Task: estimate the DFT (LDA) result for the Mg-Ga compound MgGa (space group P-6m2).
Answer: D(E) averaged from about 0.4 eV below to about 0.4 eV above E_F 0.343 states/eV per atom

Task: estimate the r2SCAN+SOC result for the Ba-Pt-Ga compound Ba2Pt3Ga (space group Pmm2).
Answer: D(E) averaged from about 0.4 eV below to about 0.4 eV above E_F 0.498 states/eV per atom

Q: What does DFT-r2SCAN give for a neutral cobalt vacancy defect (site 2 of 5) in Ir-Co-Pt compound IrCo14Pt (space group P4/mmm) (32-atom cell)?
A: The D(E) averaged from about 0.4 eV below to about 0.4 eV above E_F is 0.832 states/eV per atom, the spin polarisation in the vicinity of the Fermi level is -65.77 %, the cell spin magnetic moment is 52.83 μ_B and the largest local spin magnetic moment μ_spin is 1.983 μ_B.

Q: What does DFT-PBEsol give for neutral interstitial hydrogen in As1 Ca2 Cu2 Sb1 (space group P-6m2) (24-atom cell) (remark: doubtful: the average over energy may be far from the value at the Fermi level itself, and can even change the other way)?
A: The D(E) averaged from about 0.4 eV below to about 0.4 eV above E_F is 0.143 states/eV per atom.

Q: What does DFT (LDA) give for the Ca-Zn compound CaZn (space group Cmcm)?
A: The D(E) averaged from about 0.4 eV below to about 0.4 eV above E_F is 0.784 states/eV per atom.

Task: estimate the DFT (LDA) result for a neutral aluminum vacancy defect (next to 11 Al and 1 In) in In-Al compound InAl8 (space group I4/mmm) (27-atom cell) (remark: doubtful).
Answer: D(E) averaged from about 0.4 eV below to about 0.4 eV above E_F 0.383 states/eV per atom

Task: estimate the HISS result for Ag3 Al10 Au9 Cd2 Sr6 (space group P2) (far pair).
Answer: D(E) averaged from about 0.4 eV below to about 0.4 eV above E_F 0.379 states/eV per atom

Q: What does OFR2 give for a neutral nitrogen vacancy defect (5-fold site) in scandium hafnium nitride ScHf6N8 (space group Fm-3m) (60-atom cell)?
A: The D(E) averaged from about 0.4 eV below to about 0.4 eV above E_F is 0.180 states/eV per atom.

Q: What does rSCAN give for an ultrathin sheet of Nb1 Pt1 S2 Te2?
A: The D(E) averaged from about 0.4 eV below to about 0.4 eV above E_F is 0.472 states/eV per atom.

Q: What does DFT-PBEsol give for a neutral nickel vacancy defect in La-Sc-Ni compound LaScNi4 (space group F-43m) (24-atom cell)?
A: The D(E) averaged from about 0.4 eV below to about 0.4 eV above E_F is 0.733 states/eV per atom.

Q: What does DFT-PBEsol give for the ruthenium niobium oxide RuNbO4 (space group P-421m)?
A: The D(E) averaged from about 0.4 eV below to about 0.4 eV above E_F is 0.351 states/eV per atom.

Q: What does DFT-r2SCAN give for a neutral tantalum vacancy defect in Ta-Nb-Pd compound TaNb6Pd (space group I4/mmm) (32-atom cell)?
A: The D(E) averaged from about 0.4 eV below to about 0.4 eV above E_F is 0.942 states/eV per atom.